First-principles data

formula & symmetry & case & theory & remark & result \\
\hline
rhombohedral Bi2Te3 & R-3m & +1.5% uniaxial strain along [11-20] & HSE06+D3(BJ) & - & lowest optical phonon at the zone centre (negative if imaginary) 43.96 cm⁻¹ \\
Zn$_{4}$Al$_{3}$GaP$_{4}$O$_{4}$ & P1 & - & GGA-PBEsol & - & volume 15.4 Å³ per atom \\
Sr$_{4}$ZnIn & P4/mmm & -2.4% uniaxial strain parallel to [001] & HSE & without LO-TO splitting & highest zone-center phonon frequency 115 cm⁻¹ \\
La$_{4}$Pt$_{2}$Cu$_{5}$Ag & Fmm2 & - & PET-OMat-S (machine-learned potential) & - & bulk modulus 73 GPa \\
KNa2As & Fm-3m & - & PET-OMat-S (machine-learned potential) & - & volume 25.8 Å³ per atom \\
NaIrF$_{6}$ & R$\bar{3}$ & under uniaxial strain of +3% in the [1$\bar{1}$00] direction, other dimensions fixed & HSE & - & largest spin moment on one atom 1.400 μB \\
Au$_{2}$ZnSiTe$_{4}$ & I$\bar{4}$2m & - & BLYP+D3(BJ)-ATM & without LO-TO splitting & highest zone-center phonon frequency 320 cm⁻¹ \\
Ga2AlBN4 & P-42m & +0.75% biaxial strain in the (001) plane & PBEsol+D3 & - & calculated band gap 2.74 eV \\
AgCuGa & Cc & - & GGA-PBEsol & - & mean distance from the Ga site to its 12 nearest neighbours 2.739 Å \\
In$_{2}$Ga$_{2}$S$_{2}$TeSe & Pm & - & GGA-PBEsol & - & formation energy -0.43 eV per atom \\
Cs2KInI4 & P2/m & - & r2SCAN+rVV10 & - & volume 48.8 Å³ per atom \\
SrMg$_{2}$H$_{6}$ & P$\bar{3}$1m & -1.5% isotropic strain within the (11$\bar{2}$0) plane & HSE & - & lowest optical phonon at the zone centre (negative if imaginary) 99.63 cm⁻¹ \\
cesium tellurate & I4/mmm & - & r2SCAN+D3(BJ) & - & mean electron effective mass 0.72 electron masses \\
Al$_{2}$BP$_{2}$As & P3m1 & - & GW (G0W0 from r2SCAN) & - & calculated band gap 1.90 eV \\
TaNb3Au2 & Amm2 & - & GGA-PBEsol & - & density of states within about 0.2 eV of the Fermi level 0.626 states/eV per atom; shear modulus (Hill average) 54.95 GPa; Young's modulus (Hill average) 150.8 GPa; Poisson's ratio (Hill average) 0.372; longitudinal speed of sound in a polycrystal 4.424 km/s; transverse speed of sound in a polycrystal 1.998 km/s \\
Ag$_{2}$HgSiS$_{2}$Se$_{2}$ & Fmm2 & - & HSE12s & - & calculated band gap 1.17 eV \\
Pb2SnSeTe2 & Imm2 & - & HSE & - & volume 32.2 Å³ per atom \\
Sr$_{2}$AgAuO$_{4}$ & C2/m & +1% isotropic strain within the (100) plane & DFT-LDA & - & calculated band gap 0.63 eV \\
iridium monoboride & Cmcm & - & GGA-PBEsol & - & volume 10.3 Å³ per atom \\
TlZnInI$_{2}$Br$_{4}$ & C2 & - & GGA-PBEsol & without LO-TO splitting & highest zone-center phonon frequency 176 cm⁻¹ \\
LuCo2BGe & I4mm & - & GGA-PBEsol & - & resistivity at 300 K 11.2 μΩ cm \\
CsIrS2 & R3m & - & GGA-PBEsol & - & hole mass (harmonic mean over directions) 0.878 m_e; shear modulus (Hill average) 41.83 GPa; Young's modulus (Hill average) 106.4 GPa; elastic constant C11 164.1 GPa; elastic constant C12 58.29 GPa \\
Cd$_{2}$Mg$_{2}$STe$_{3}$ & Amm2 & - & PET-MAD-S 1.6 (machine-learned potential) & - & elastic Debye temperature 185.2 K \\
CoCu$_{4}$In & F$\bar{4}$3m & - & RPA@PBEsol & not the ground state; doubtful: it includes the strain energy of another functional's geometry & formation energy 0.13 eV per atom \\